Relaxed structures from a DFT study of AlMe2(OiPr) adsorbed on bare β-Ga2O3(010)

They can include metastable forms and reference structures, such as a clean host or a free molecule. Learned potentials proposed many of the starting structures, and made any amorphous part.

A slab (AlC5Ga48H13O73), relaxed in r2SCAN+rVV10 with the first 40 atoms held:
140
Lattice="11.595 0 0 -2.9132 11.8541 0 0 0 32" pbc="T T F"
O 1.456 0.069 5.014
O 7.253 0.069 5.014
O 1.499 3.641 5.036
O 7.296 3.641 5.036
O 4.134 3.983 5
O 9.931 3.983 5
O -1.263 7.878 5.001
O 4.535 7.878 5.001
O 1.372 8.219 5.035
O 7.17 8.219 5.035
O 1.415 11.791 5.014
O 7.213 11.791 5.014
Ga 1.415 1.8 5.404
Ga 7.213 1.8 5.404
Ga -0.049 4.481 5.366
Ga 5.748 4.481 5.366
Ga 2.92 7.38 5.366
Ga 8.718 7.38 5.366
Ga 1.456 10.06 5.404
Ga 7.253 10.06 5.404
Ga 4.34 0.983 6.488
Ga 10.137 0.983 6.488
Ga 3.006 4.064 6.47
Ga 8.803 4.064 6.47
Ga -0.135 7.796 6.471
Ga 5.663 7.796 6.471
Ga -1.469 10.877 6.488
Ga 4.329 10.877 6.488
O 0.099 5.854 6.574
O 5.896 5.854 6.574
O 2.772 6.006 6.574
O 8.57 6.006 6.574
O 0.068 2.008 6.723
O 5.866 2.008 6.723
O 2.818 2.07 6.684
O 8.616 2.07 6.684
O 0.053 9.79 6.684
O 5.85 9.79 6.684
O 2.803 9.852 6.723
O 8.6 9.852 6.723
O 9.981 4.074 8.046
O -1.35 7.801 8.011
O 4.285 0.006 8.092
O 10.093 0.024 8.098
O 1.562 3.884 8.126
O 7.354 3.862 8.111
O 4.176 4.073 8.059
O 4.458 7.797 8.059
O 7.066 7.985 8.093
O -1.417 11.847 8.11
Ga 1.342 1.903 8.243
Ga 0.003 4.911 8.195
Ga 5.806 4.9 8.187
Ga 2.852 6.928 8.202
Ga 8.619 6.958 8.171
O 1.306 8.006 8.162
Ga 1.574 9.967 8.218
Ga 7.306 9.975 8.195
O 4.366 11.796 8.162
Ga 7.148 1.864 8.258
Ga 8.783 4.031 9.533
Ga -0.215 7.832 9.486
Ga 5.647 7.808 9.546
Ga 4.335 1.031 9.597
Ga 10.12 1.033 9.638
O 2.79 2.061 9.65
Ga 2.995 4.018 9.555
O 8.551 9.919 9.638
O 0.151 1.876 9.718
O 8.572 2.057 9.653
O 2.828 5.937 9.727
O 5.795 5.902 9.699
O 8.621 5.947 9.665
O 0.08 5.968 9.681
O 0.051 9.819 9.652
O 5.893 9.801 9.677
Ga -1.511 10.902 9.668
O 5.971 1.82 9.766
O 2.683 10.067 9.79
Ga 4.346 10.876 9.791
O 10.059 4.021 11.003
O -1.366 7.902 11.03
O 7.141 7.94 11.034
O 1.478 3.887 11.111
O 4.238 3.899 11.096
O 7.315 3.88 11.071
O 4.419 7.946 11.082
Ga 7.341 9.929 11.116
Ga 1.293 10.054 11.124
O 10.097 0.007 11.169
O 4.24 0.099 11.265
Ga 5.786 4.921 11.307
Ga -0.024 5.01 11.302
Ga 2.91 6.923 11.319
Ga 8.683 6.887 11.28
O 1.466 8.122 11.257
O -1.396 11.825 11.293
Ga 1.163 1.919 11.37
Ga 7.152 1.88 11.377
O 4.473 11.777 11.419
Ga 4.332 1.578 12.387
Ga 8.753 4.114 12.352
Ga 2.869 4.16 12.393
Ga 5.764 7.703 12.377
Ga -0.049 7.799 12.365
O 8.523 9.741 12.573
Ga 10.071 1.152 12.712
O 8.621 2.303 12.671
O 0.068 9.68 12.698
O 0.017 2.017 12.772
O 5.942 2.048 12.79
O 2.756 2.331 12.792
O 2.87 5.884 12.797
O 8.68 5.853 12.76
O 5.787 5.975 12.773
O 0.022 6.071 12.771
Ga -1.502 10.688 12.753
O 6.007 9.464 12.867
Ga 4.89 11.004 13.119
H 2.504 10.334 13.782
O 6.532 11.692 13.855
Al 7.565 10.204 14.055
C 3.355 10.796 14.288
O -2.293 11.113 14.393
H 2.768 0.864 14.642
H 3.056 11.784 14.64
H 3.613 10.174 15.147
H 0.259 11.034 15.12
H 0.498 1.823 15.164
H 7.586 7.998 15.329
C 2.643 0.092 15.409
C 7.322 9.03 15.59
C -1.748 11.685 15.604
H 6.28 9.006 15.925
C 0.389 1.082 15.959
H 10.923 0.855 16.08
H 3.096 0.465 16.329
H -1.883 10.925 16.383
H 7.927 9.293 16.462
H 0.758 1.499 16.898
